Computed values

YLuO₃ [R3c] by r²SCAN → formation enthalpy -3.8 eV atom⁻¹